Computed values

Q: What does hybrid DFT (HSE06) give for neutral V_As (site 3 of 3) in InAlPAs (P3m1, no. 156) (36 atoms per supercell)?
A: The computed HOMO-LUMO gap is 0.000 eV.

Q: What does DFT (PBE) give for a (010) slab of chalcostibite CuSbS₂ (3.8 Å thick film)?
A: The surface energy is 0.12 J/m^2.

Task: estimate the DFT-LDA result for a (101) slab of TlSe-type TlInTe₂ (5.4 Å thick film).
Answer: IP 5.10 eV

Q: What does DFT (PBE) give for Pb_Ag (11-fold site) in Ag₂CuSn (P2₁/m, no. 11) (with 25% lead and -1.2% equibiaxial strain parallel to (001) in the ordered crystal's frame)?
A: The a-axis length is 4.931 Å, the b-axis length is 4.604 Å, the lattice parameter c is 7.260 Å, the average nearest-neighbor distance at the 11-coordinate dopant site is 3.207 Å and the change in cell volume per atom is 13.58 %.

Q: What does rev-vdW-DF2 give for a (010)-oriented slab of YScInN₃ (~7 Å thick, indexed on the ordered crystal's axes)?
A: The computed energy gap is 1.17 eV.

Task: estimate the optB88-vdW result for a two-dimensional (2D) nanosheet of HfSeTe (P3m1, no. 156) (2 ML) (remark: doubtful).
Answer: work function φ 5.01 eV

Q: What does GFN1-xTB (tight binding) give for neutral W_Mo (site 2 of 3) in WMo₃S₆Se₂ (P3m1, no. 156) (36 atoms per supercell) (remark: doubtful: it relaxed to a cell whose proportions differ from the given one's by over 8%)?
A: The computed largest gap near E_F is 0.209 eV and the computed HOMO-LUMO gap is 0.209 eV.

Task: estimate the DFT (PBE) result for the (101) surface of CuAl2-type Ta2Ni (I4/mcm) (5.8 Å film).
Answer: work function φ 4.16 eV

Task: estimate the optB86b-vdW result for MoSi (P2₁3, no. 198).
Answer: density of states N(E) averaged over approximately E_F ± 0.2 eV 0.674 states/eV per atom

Q: What does rev-vdW-DF2 give for a (110)-oriented slab of PbSe (thickness: approx. 13 Å)?
A: The electron affinity χ is 4.07 eV.

Task: estimate the DFT (PBEsol) result for a (110) slab of MnS (Fm3̄m, no. 225) (5.1 Å thick film) (remark: doubtful: it includes the strain energy of another functional's geometry).
Answer: surface energy 1.00 J/m^2

Q: What does rev-vdW-DF2 give for a sheet of SnGeSe2 (Pmc21) (1 layer)?
A: The ΔH_f is -0.21 eV/atom.

Q: What does DFT-LDA give for F_O in stishovite (SiO₂) (P4₂/mnm, no. 136) (biaxial ε_∥ = -3.6% on (001), doping level 1/16) (remark: doubtful)?
A: The total spin magnetic moment of the cell is 0.032 μB and the maximum spin magnetic moment on a single atom is 0.004 μB.

Q: What does MACE-MPA-0 (machine-learned potential) give for Mg₂SiGeO₆ (R3, no. 146)?
A: The mean atomic volume is 9.5 Å^3/atom.

Task: estimate the DFT (PBEsol) result for IrCoNiAl₃ (P4mm, no. 99).
Answer: ΔH_f -0.74 eV/atom

Q: What does HSE06@PBE give for Li₃SbS₃ (R3̄, no. 148)?
A: The computed largest gap near E_F is 2.727 eV and the computed HOMO-LUMO gap is 2.727 eV.